Simulation summary

compound, space group, case, experimental value, method, computed bandgap energy [eV]
tetragonal Sc₃RuAg₂, No. 123, +1% uniaxial strain along [001], -, HSEsol, 0.00
HfW3, P4/mmm, on the lattice of HfNb3, -, OFR2, 0.00
tetragonal Hf₃ZrCN₂, No. 107, -, -, r2SCAN+rVV10, 0.00
rhombohedral Pb₃CdSSe₃, No. 160, -, -, revPBE0, 1.60
orthorhombic OsSb₄, No. 20, -, -, DFT-HSE06, 0.93
monoclinic CaZnP, No. 12, -, -, r2SCAN0, 1.97
trigonal TiMnTe₄, No. 164, -, -, HSE03, 0.00
monoclinic Fe₅Ga, No. 12, "+2.4% uniaxial strain along [010], other dimensions held", -, DFT (LDA), 0.00
RuPt2Zn, I-4m2, -, -, HSE03, 0.00
zinc blende cadmium(II) telluride, -, +3% uniaxial strain along [001], unstrained CdTe (F-43m): band gap 1.5 eV (bulk), RS-DDH, 1.22
monoclinic Cu₂CdGeSSe₃, No. 8, at 1 GPa, -, PBEsol+U, 0.44
monoclinic NaLiCdO₂, No. 12, +1.5% biaxial strain in the (001) plane, -, HSEsol, 2.41
rhombohedral Ag₃AuTeSe, No. 146, -0.8% biaxial strain in the (0001) plane, -, M08-HX, 3.65
tetragonal CuTi₂Sb₃, No. 115, -, -, DFT-HSE06, 0.00
tetragonal MgTa₂Sn, No. 123, -, -, rMS-RPBEl, 0.00
cubic thallium tantalum selenide, No. 217, on the lattice of Tl3TaS4, -, DFT-PBEsol, 1.67